| formula | space group | case | functional | remark | result |
|---|---|---|---|---|---|
| Al8Mo3 | C2/m | Al on the Mo site (Al_{Mo}), mult. 4, site sym. m, cell angle β = 101° | RPBE + dilute-defect thermodynamics | not checked against measurements | effective (Arrhenius) formation energy at 300 °C (stoichiometric crystal) 1.87 eV; effective (Arrhenius) formation energy at 300 °C (0.2 at.% excess Al) 0.00 eV; effective (Arrhenius) formation energy at 300 °C (0.2 at.% excess Mo) 3.46 eV |
| the reaction CH3CHC(O)CHCHC* → CH2CHC(O)CHCHC* + H* on Rh(211) | - | - | harmonic transition-state theory on rev-vdW-DF2 | this method missed its lab check on barriers | log10 of the forward rate constant in s⁻¹ (200 °C) 10.4; log10 of the forward rate constant in s⁻¹ (300 °C) 10.8; log10 of the forward rate constant in s⁻¹ (400 °C) 11.1; log10 of the backward rate constant in s⁻¹ (300 °C, per site at unit coverages) 7.1 |
| SiHI2 adsorbed on Si-terminated NbSi2(10-12) | - | - | optB88-vdW//rev-vdW-DF2 | the same calculation in rev-vdW-DF2 missed its lab check; some starts fell apart, so it may be short-lived | formation energy (against HI(g), SiH4(g) and H2(g)) -2.62 eV |
| amorphous InGaZnO4 with an areal OH density of 6.9 groups/nm² | - | reaction O-SiH3* + H2O → O-SiH2(OH)* + H2 (co-reactant's ligand exchange; following O-H* + SiH3(NiPr2) → O-SiH3* + HNiPr2; the grafted Si is bonded to one O of the surface), cell cross-section 1.16 nm² parallel to the surface | transition-state theory on ωB97M-V//r2SCAN+rVV10 | r2SCAN+rVV10 missed its lab check on barriers; a higher saddle may lie on the way; one patch of a glass that a learned potential made; the barrier may be largely the molecule's release from another site | log10 of the rate of crossing the barrier in s⁻¹ (from the gas at 1 Torr, per free site, 200 °C) -6.2; log10 of the rate of crossing the barrier in s⁻¹ (from the gas at 1 Torr, per free site, 300 °C) -5.1; log10 of the rate of crossing the barrier in s⁻¹ (from the gas at 1 Torr, per free site, 400 °C) -4.4; log10 of the rate constant of crossing the barrier in s⁻¹ (from the adsorbed state, 100 °C) -7.9; log10 of the rate constant of crossing the barrier in s⁻¹ (from the adsorbed state, 200 °C) -3.6; log10 of the rate constant of crossing the barrier in s⁻¹ (from the adsorbed state, 300 °C) -0.7 |
| TiN | Fm-3m | type A step edge (close-packed, square-microfaceted) on the nitrogen-terminated (111) face, unreconstructed single-layer step, vicinal (113) surface, terrace width 4.3 Å, most stable edge termination in PBEsol at mid-range chemical potentials, lowest-coordinated atom 3-fold N, deficit of 0.33 N atoms per period relative to bulk plus terraces, for the 5-fold coordinated N atom (cutoff 2.53 Å) | PBEsol | - | outward displacement from the bulk site (normal to the vicinal surface) -0.03 Å; mean change in its bond lengths from the bulk -0.4 % |
| structurally rearranged, initially clean (001) face of monoclinic HfO2 with 0.9 oxygen atoms per square nanometer each replaced by 2 Br | - | simulation cell with a 1.05 nm² cross-section parallel to the surface | RPBE//r2SCAN+rVV10 | - | shift of the vacuum level from the unmodified surface (against the potential deep in the slab) 0.32 eV |
| gaseous TiCl | - | name: titanium monochloride | ωB97M-V without VV10//ωB97X-D3(BJ) | - | dipole moment 4.26 D |
| NiSi | Pnma | hydrogen trapped by the nickel vacancy | r²SCAN | not checked against measurements | log10 of the vacancies per host atom needed to trap half of the H (100 °C) -5.1; log10 of the vacancies per host atom needed to trap half of the H (400 °C) -3.1; log10 of the vacancies per host atom needed to trap half of the H (800 °C) -2.2 |
| hydroxylated α-cristobalite SiO2(101) with 4.9 single silanols per nm² | - | reaction O-SiH2I* + O3 → O-SiHI(OOOH)* (oxidant's insertion; following O-H* + SiH2I2 → O-SiH2I* + HI; the grafted Si is bonded to one O of the surface), cell cross-section 1.63 nm² parallel to the surface | transition-state theory on rev-vdW-DF2//r2SCAN+rVV10 | not checked against measurements; its electronic state is in doubt; one determinant describes ozone poorly | log10 of the rate of crossing the barrier in s⁻¹ (from the gas at 1 Torr, per free site, 100 °C) 3.1; log10 of the rate of crossing the barrier in s⁻¹ (from the gas at 1 Torr, per free site, 200 °C) 2.9; log10 of the rate of crossing the barrier in s⁻¹ (from the gas at 1 Torr, per free site, 300 °C) 2.8; log10 of the rate of crossing the barrier in s⁻¹ (from the gas at 1 Torr, per free site, 400 °C) 2.8; log10 of the rate constant of crossing the barrier in s⁻¹ (from the adsorbed state, 100 °C) 9.2; log10 of the rate constant of crossing the barrier in s⁻¹ (from the adsorbed state, 200 °C) 10.0 |
| SiH2I2 adsorbed on Ir(111), with a quarter layer of O in fcc hollows (2×2) | - | coverage 0.98 per nm², intact | rev-vdW-DF2 | at best metastable, as a reacted form is lower in r2SCAN+rVV10 | shortest bond from adsorbate I to surface Ir 2.67 Å |
| free-standing (001) slab of monoclinic (P21/c) ZrO2 with 6 cation layers | - | 3 H2O adsorbed on each surface per 27 Å² cell | LDA on r2SCAN+rVV10 geometries | not checked against measurements | energy relative to the bulk monoclinic (P21/c) phase and free H2O at 0 K -296.9 meV per cation |
| the reaction SiCl2I2* → SiCl2I* + I* on Mo/Si-terminated tetragonal MoSi2(110) | - | - | r2SCAN+rVV10//rev-vdW-DF2 | the same calculation in rev-vdW-DF2 missed its lab check; the barrier may be too low, as DFT didn't follow the whole path | activation barrier from the adsorbed reactant 0.27 eV; energy of the transition state relative to the gas-phase reactant -2.36 eV |
| gas-phase dissociative electron attachment e⁻ + CF3CF=CH2 → CF3⁻ + CH2=CF | - | parent molecule: 2,3,3,3-tetrafluoropropene | PBE0-D3(BJ)//ωB97X-D3(BJ) | not checked against measurements | thermochemical threshold energy at 0 K 2.89 eV |
| β-Si3N4(0001) passivated by 6.0 NH2 and 6.0 NH per nm² | - | etch step (*N)Si(OH)3 + HF(g) → *NH + SiF(OH)3(g) (HF breaking the last Si-N back bond; once the site has reacted with 2 H2O), simulation cell with a 1.50 nm² cross-section parallel to the surface | r2SCAN+rVV10 | not checked against measurements | adsorption energy before reaction (negative if bound) -0.96 eV; reaction energy (from the separated reactants to the separated products) -0.55 eV; reaction energy (from the separated reactants to the adsorbed products, before desorption) -1.81 eV; desorption energy of the gaseous product 1.26 eV |
| adlayer of CHC on Si-terminated TiSi2(111) in the C54 phase | - | 1.36 nm² of surface per periodic cell | optB88-vdW//rev-vdW-DF2 | not checked against measurements; the surface itself rearranges | mean formation energy per adsorbate (4.4 per nm², against CH4(g) and H2(g)) 2.89 eV; mean formation energy per adsorbate (5.9 per nm², against CH4(g) and H2(g)) 2.88 eV; mean formation energy per adsorbate (7.3 per nm², against CH4(g) and H2(g)) 2.98 eV; mean formation energy per adsorbate (8.8 per nm², against CH4(g) and H2(g)) 3.09 eV; mean formation energy per adsorbate (11.7 per nm², against CH4(g) and H2(g)) 3.25 eV |
| RuF4* → RuF3* + F* on the Al-terminated RuAl(100) surface | - | - | harmonic transition-state theory on r2SCAN+rVV10//rev-vdW-DF2 | the same calculation in rev-vdW-DF2 missed its lab check on barriers; further bonds break past the saddle | log10 of the forward rate constant in s⁻¹ (200 °C) 5.8; log10 of the forward rate constant in s⁻¹ (300 °C) 7.2; log10 of the forward rate constant in s⁻¹ (400 °C) 8.1; log10 of the backward rate constant in s⁻¹ (300 °C, per site at unit coverages) 11.4 |
| BOH(a) → OH(a) + B(a) on the Mo(321) facet | - | - | harmonic transition-state theory on rev-vdW-DF2 | this method missed its lab check on barriers | log10 of the forward rate constant in s⁻¹ (200 °C) 6.4; log10 of the forward rate constant in s⁻¹ (300 °C) 7.5; log10 of the forward rate constant in s⁻¹ (400 °C) 8.3; log10 of the backward rate constant in s⁻¹ (300 °C, per site at unit coverages) 4.5 |
| clean Ru(0001) | - | RuO4 adsorbed on a full inhibitor layer of 1,2,4-triazole (bound by triazole → C2H3N3*; 3.8 per nm²), cell footprint 1.57 nm² | transition-state theory on r2SCAN+rVV10 | not checked against measurements; with estimated vibrations | Arrhenius activation energy of molecular desorption (250 °C) 2.86 eV; log10 of the prefactor of molecular desorption in s⁻¹ (250 °C) 17.2; log10 of the rate constant of molecular desorption in s⁻¹ (150 °C) -16.9; log10 of the rate constant of molecular desorption in s⁻¹ (250 °C) -10.3; log10 of the rate constant of molecular desorption in s⁻¹ (350 °C) -5.9 |
| reaction CH* → C* + H* on Si-terminated IrSi(011) (axes b < a < c) | - | - | harmonic transition-state theory on RPBE//rev-vdW-DF2 | the surface itself rearranges | log10 of the forward rate constant in s⁻¹ (200 °C) -1.4; log10 of the forward rate constant in s⁻¹ (300 °C) 1.2; log10 of the forward rate constant in s⁻¹ (400 °C) 3.0; log10 of the backward rate constant in s⁻¹ (300 °C, per site at unit coverages) 5.8 |
| amorphous In-Ga-Zn-O (In:Ga:Zn = 1:1:2) | - | O atom (neighbours Ga at 1.81 Å (which has 3 O), Zn at 1.94 Å (4 O), Zn at 1.96 Å (4 O); 3.23 Å from the defect) at an O vacancy (charge +1; the missing O was bonded to 1 In, 1 Ga and 2 Zn; nearest metals Ga at 1.9 Å, Zn at 1.9 Å, In at 2.1 Å, Zn at 2.4 Å and In at 3.3 Å) | LAK on r2SCAN geometries | a learned potential made the glass; it may ionize in a larger cell; this form is never the stable one in HSE06 | net s spin on the atom (in its PAW sphere) 0.003 electrons; net p spin on the atom (in its PAW sphere) 0.065 electrons |
| amorphous In-Ga-Zn-O (In:Ga:Zn = 1:4:1) | - | Ga atom (neighbours O at 1.86, 1.89, 1.90 and 1.95 Å; nearest metal Ga at 2.90 Å; 2.39 Å from the defect) at an O vacancy holding one H (charge 0; as H on metal; the missing O was bonded to 1 In and 3 Ga; nearest metals Ga at 1.8 Å, Ga at 2.0 Å, Ga at 2.4 Å, In at 2.5 Å and Ga at 3.3 Å) | LAK on r2SCAN geometries | a learned potential made the glass; this form is never the stable one in HSE06 | net s spin on the atom (in its PAW sphere) 0.016 electrons; net p spin on the atom (in its PAW sphere) 0.025 electrons; net d spin on the atom (in its PAW sphere) 0.015 electrons |
| a free-standing (001) film of 6 cation layers cut from monoclinic (P21/c) HfO2 | - | 2×1 cell, bare, doped with 1 Si for Hf per 53 Å² cell, dopants in the outermost cation layer | r2SCAN on r2SCAN+rVV10 geometries | the same calculation in r2SCAN+rVV10 missed its lab check; includes a lasting rearrangement of the host | segregation energy from the film's middle (negative if favorable) -2.077 eV per Si |
| gas-phase reaction Hdmpd → CH3C(CH3)CHCCH2 + CH3 | - | Hdmpd: 2,4-dimethyl-1,3-pentadiene, dmpd: 2,4-dimethylpentadienyl | ωB97M-V//PBE0-D3(BJ) | - | reaction enthalpy at 298 K 362.6 kJ/mol |
| reaction TiCpCl3* + Al* → TiCpCl2* + AlCl* on Al-terminated Al3Ti(110) | - | - | rev-vdW-DF2 | a lower path, on which other bonds change too, may exist | Ti-Cl distance in the transition state (breaking bond) 2.57 Å; Cl-Al distance in the transition state (forming bond) 3.02 Å; magnitude of the transition state's imaginary frequency (rigid slab) 37 cm-1; net Bader charge on the adsorbate in the transition state -1.29 e; zero-point correction to the forward barrier -0.01 eV |